When monoclinic Cr1 S4 Zr2 (C2/m) is calculated with r²SCAN, the relative change in magnetic moment per unit volumetric strain, (dM/M)/(dV/V) is 0.73 and the modulus of hydrostatic compression is 67.6 GPa.
We ran r²SCAN on orthorhombic Cr1 In1 S3 Zr1 (Cmcm) and found that its relative change in magnetic moment per unit volumetric strain, (dM/M)/(dV/V) is 0.33 and its modulus of hydrostatic compression is 38.1 GPa.
We ran r²SCAN on orthorhombic Fe3 Ge5 Y2 (Ibam) and found that its relative change in magnetic moment per unit volumetric strain, (dM/M)/(dV/V) is 2.03 and its modulus of hydrostatic compression is 97.0 GPa.
When cubic Fe4 Nb1 W1 (F-43m) is calculated with r²SCAN, the relative change in magnetic moment per unit volumetric strain, (dM/M)/(dV/V) is 1.06 and the modulus of hydrostatic compression is 206 GPa.
When tetragonal Ca9 In4 (I4/m) is calculated with r²SCAN, the relative change in magnetic moment per unit volumetric strain, (dM/M)/(dV/V) is -0.25 and the modulus of hydrostatic compression is 28.2 GPa.
When FePt3 (P63/mmc) is calculated with r²SCAN, the relative change in magnetic moment per unit volumetric strain, (dM/M)/(dV/V) is 0.37 and the modulus of hydrostatic compression is 243 GPa.
We ran r²SCAN+rVV10 on orthorhombic Cr1 In2 Se4 (Imma) and found that its relative change in magnetic moment per unit volumetric strain, (dM/M)/(dV/V) is 0.32 and its modulus of hydrostatic compression is 61.7 GPa.
When cubic Ag2 In1 Ti1 (Fm-3m) is calculated with r²SCAN, the relative change in magnetic moment per unit volumetric strain, (dM/M)/(dV/V) is 2.67 and the modulus of hydrostatic compression is 103 GPa.
We ran r²SCAN on tetragonal Co1 Cu1 Ga2 (P4/mmm) and found that its relative change in magnetic moment per unit volumetric strain, (dM/M)/(dV/V) is 1.46 and its modulus of hydrostatic compression is 147 GPa.
When orthorhombic Ag2 La3 Sn1 (Cmmm) is calculated with r²SCAN, the relative change in magnetic moment per unit volumetric strain, (dM/M)/(dV/V) is 0.82 and the modulus of hydrostatic compression is 49.5 GPa.
We ran r²SCAN on hexagonal Fe1 In2 Sc6 (P-62m) and found that its relative change in magnetic moment per unit volumetric strain, (dM/M)/(dV/V) is 0.69 and its modulus of hydrostatic compression is 68.0 GPa.
When tetragonal Co1 Ge2 Ir1 Y1 (I-4m2) is calculated with r²SCAN, the relative change in magnetic moment per unit volumetric strain, (dM/M)/(dV/V) is 8.66 and the modulus of hydrostatic compression is 136 GPa.